First-principles data

diamond cubic Si, bismuth substitutional neighboring an indium substitutional, charge 0, atom: Bi with 3 Si at 2.60 Å and 1 In at 2.79 Å, part of the defect by r²SCAN ΔSCF (remark: such values missed their lab check, which had only other elements; one k-point can split like atoms by about 0.3 eV; the frozen core may make Bi's shifts too large) → ΔE_B(Bi 4f) relative to Bi_Si (q = +1) -0.68 eV, Bi 4f initial-state CLS vs. Bi_Si (q = +1) -0.68 eV, final-state contribution to the Bi 4f core-level shift relative to Bi on the Si site in charge state +1 0.00 eV
Me-amd adsorbed on Ru(10-15) precovered with 23.6 B per nm², 1.35 nm² cell, Me-amd: N,N'-dimethylacetamidinate by rev-vdW-DF2 (remark: the surface itself rearranges; the layer rearranges into a higher form than its reference, and a lower one may exist; the search may have missed a lower arrangement of the layer) → shortest N-B distance (adsorbate N, surface B) 1.51 Å, largest C-N bond length inside the adsorbate 1.46 Å, intra-adsorbate C–C bond length 1.49 Å
amorphous indium-zinc oxide (1:1 In:Zn), In atom (bonded to 5 O at 2.14 to 2.24 Å), defect-free, melt-quenched sample 7 by DFT-r2SCAN (remark: such values missed their lab check, which had only other elements; a learned potential made the glass) → C_Q (e²qQ/h) of ¹¹⁵In 229 MHz, EFG asymmetry parameter η 0.40
ZB InP, scandium replacing indium neighboring a vacancy on the indium sublattice, at the global minimum of its migration energy profile by DFT-PBEsol (remark: a rival form or path lies close; the same calculation in r2SCAN missed its lab check) → P_min (q = -3, E_F at VBM), lowest principal value of the elastic dipole tensor P_ij (P > 0 for expansion) -11.9 eV, intermediate principal double-force moment of the defect (elastic dipole, positive = expansive), charge -3, Fermi level at the top of the valence band -10.8 eV, elastic dipole tensor, max. principal value (q = -3, E_F at VBM, > 0 for expansion) -10.3 eV
bare wurtzite ZnO(10-10), recoil ejection of Zn from the surface, single recoil event of 14.72 eV, Zn knocked outward at 0° to the surface normal, starting 0.84 Å below the highest atom, 4 Zn-O bonds to the substrate, 1.34 nm² supercell at 0 K by r²SCAN molecular dynamics → perpendicular kinetic energy E_⊥ of Zn at 8.18 fs 14.11 eV, perpendicular kinetic energy E_⊥ of Zn at 16.66 fs 13.21 eV, perpendicular kinetic energy E_⊥ of Zn at 23.97 fs 12.11 eV, perpendicular kinetic energy E_⊥ of Zn at 33.31 fs 10.13 eV, perpendicular kinetic energy E_⊥ of Zn at 41.88 fs 8.20 eV, perpendicular kinetic energy E_⊥ of Zn at 53.62 fs 6.00 eV
organosilicate glass (SiCOH) with one methyl group to three Si (modelled as Si30C10O55H30), reaction Si-O + HBr → Si-Br + H-O of one molecule with one Si-O bond, at one 1.63 Å bond picked as typical, with the attacked Si bonded to 3 O and 1 C, and the leaving O to 2 Si at an angle of 144° to the bond by rev-vdW-DF2 on r²SCAN+rVV10 geometries (remark: barely checked against measurements; the glass is a bond-switching model; probably about 0.2 eV too low, to judge by coupled cluster on molecules; the attacked bond doesn't fully break; a higher saddle may lie on the way) → reaction barrier measured from the free molecule and the empty glass 1.52 eV, ΔE‡ relative to the molecule's lowest minimum beside the bond 1.47 eV
amorphous indium-zinc oxide (2:1 In:Zn), O atom (bonded to 2 In and 2 Zn; 3.45 Å from the defect) at an O vacancy (charge +2; the missing O was bonded to 3 In and 1 Zn; nearest metals In at 2.3 Å, Zn at 2.4 Å, In at 2.7 Å, In at 2.8 Å and In at 3.0 Å) by DFT-r2SCAN (remark: such values missed their lab check; a learned potential made the glass; includes a lasting rearrangement of the glass) → NQCC C_Q for ¹⁷O -2.61 MHz, EFG asymmetry parameter η 0.53
Ta₃N₅ (amorphous), reaction Ta-N + HBr → Ta-Br + H-N of one molecule with one Ta-N bond, breaking one 1.93 Å bond, chosen for its low saddle-point energy, between an attacked Ta with 6 N ligands and a leaving N linking 2 Ta at an angle of 145° by r²SCAN on r²SCAN+rVV10 geometries (remark: the same calculation in r2SCAN+rVV10 missed its lab check on reaction energies; a learned potential made the glass; other bonds change too; the search is unsure in glasses with a metal; the molecule falls apart with no barrier; the attacked bond doesn't fully break) → E(product) − E(empty glass) − E(free molecule) 0.51 eV
clean W(110) single-crystal surface, ordered monolayer of the carboxylic acid C8H8O2 (R-COOH → RCOO* + ½ H2, R = benzyl) by BEEF-vdW on rev-vdW-DF2 geometries (remark: not checked against measurements; a small difference, which magnifies errors; at one density or more, a carboxylate has bent over, and binds through its carbon too) → ΔE per added molecule (4.04 → 4.72 molecules/nm², ΔE < 0 favorable) -1.8 eV
amorphous InGaZnO4 with 6.9 OH per nm², reaction O-H* + GaCl3 → O-GaCl2* + HCl (first ligand exchange), 1.16 nm² cell by r²SCAN+rVV10 (remark: not checked against measurements; one patch of a glass that a learned potential made) → reaction energy with reactants and products at infinite separation -0.88 eV, energy of reaction ΔE_r at the most favourable site studied (reactants and products both separated) -0.97 eV, ΔE (separated reactants → adsorbed products, before desorption) -1.31 eV, gaseous product desorption energy 0.43 eV
4H-SiC, vanadium replacing silicon neighboring interstitial hydrogen, energetically preferred configuration in each charge state by DD-r²SCAN (remark: not checked against measurements) → lowest principal value of the force dipole tensor at defect charge q = 0 (positive when it dilates the crystal) 6.5 eV, P_2 (q = 0), elastic dipole tensor eigenvalue with P_1 ≤ P_2 ≤ P_3 (positive for expansion) 14.3 eV, highest principal component of the elastic dipole tensor, P_max (charge state 0, positive for expansion of the host) 14.7 eV
Ir(111), with a quarter layer of O in fcc hollows (2×2), N atom (in C10H28N5Ta; bonded to 2 C and Ta; N-C 1.32 to 1.47 Å, N-Ta 2.23 Å) of reacted Ta(NMe2)5 (split into C10H28N5Ta (on Ir and O) and 2 × H (on Ir)), coverage 0.98 per nm² by RPBE ΔSCF on r²SCAN+rVV10 geometries (remark: not checked against measurements; other products may be lower) → core-level N 1s binding-energy shift (relative to N bonded to 2 C and Ta in gaseous Ta(NMe2)5, a mean over 5 such atoms, after adding the adsorbate-free surface's work function) 0.17 eV
reaction Co(iPr-amd)2* → Co(CH3CH(CH3)NC(CH2)NCH(CH3)CH3)(iPr-amd)* + H* on Si-terminated CoSi2(111) precovered with 6.1 H per nm², 1.49 nm² cell, iPr-amd: N,N'-diisopropylacetamidinate by harmonic transition-state theory on optB88-vdW//rev-vdW-DF2 (remark: the same calculation in rev-vdW-DF2 missed its lab check on clean surfaces' barriers; any barrier to entering the layer is left out; may be too fast, as any rise to the separated fragments isn't counted) → common logarithm of the reaction probability per surface collision from the gas phase at 300 °C, layer blocking not included 0.0
reaction ScCp3* → Sc(cyclo[CCHCHCHCH])Cp2* + H* on Al/Sc-terminated Al3Sc(111) precovered with 10.3 Sc per nm², periodic surface cell of 2.03 square nanometres by RPBE//rev-vdW-DF2 (remark: an adsorbed state may be short-lived; it may split as it lands; the barrier may be far too high, as the top wasn't joined to the reactant; no saddle, as the path falls straight to the products; further bonds break past the saddle) → energy barrier of the proposed pathway from the adsorbed reactant 0.05 eV
pristine GaAs(110), surface As atom (bonded to 3 Ga, and to Al of the adsorbate; 0.2 Å below the adsorbate-free surface's top heavy atom) beside intact adsorbed AlMe3, 0.74 nm⁻² coverage by HSE06 ΔSCF on r²SCAN+rVV10 geometries (remark: its lab check passed, but had no case like this) → As 3d5/2 CLS relative to the substrate component 0.25 eV
Ga₂SeTe (GaSe structure) bilayer, AbbA CbbC, layers ordered Te-Ga-Ga-Se then Se-Ga-Ga-Te going up, site letters run upward through the stack, cations lowercase and anions uppercase by optB86b-vdW (remark: not checked against measurements; sensitive to the choice of valence shells) → E − E(AbbA BaaB) -13.35 meV per unit cell, interlayer separation measured between the facing planes of atoms 3.044 Å